formula; symmetry; system; theory; result
Li10BaMg2; #69; -; linear response in r2SCAN; λ 0.39
VW2B4; #71; (0 1 7) slab; r2SCAN; vacuum work function 4.52 eV
Y2Co3Al9; #63; (1 0 0) slab, non-spin-polarized; r2SCAN; vacuum work function 4.03 eV
Ac2Be2O5; #15; (1 1 2) slab; r2SCAN; valence band maximum below the vacuum level 5.15 eV
ZrNi2Zn3; Imm2; -; r2SCAN; formation energy per atom -0.34 eV/atom
Ba3Ag3Cd8; #71; -; r2SCAN; net spin moment 0.00 μB per atom
PbCuAsO4; #2; -; r2SCANh; calculated VBM–CBM gap 3.08 eV
Ag3ZnIn; #2; -; r2SCAN; "ρ 9.45 g/cm3; ΔE vs. competing phases 36 meV atom⁻¹; E_coh 2.51 eV/atom; Fermi-level density of states 0.23 per eV per atom"
YCo3; #63; -; r2SCAN; "ρ 7.51 g/cm3; ΔE vs. competing phases 39 meV atom⁻¹; E_coh 4.67 eV/atom; Fermi-level density of states 0.65 per eV per atom"
Cd4ZnS5; R3m; -; r2SCAN; electronic contribution to the dielectric constant from r2SCAN 5.51
monoclinic V2O3; -; -; r2SCAN+U; frequency of the lowest-lying optical mode 221 cm^-1
Cs2HfCl4F2; #12; -; BSE on r2SCAN; "F K-edge linear dichroism 2.59 Mb; BSE core-exciton binding energy of the first F K-edge peak 2.8 eV"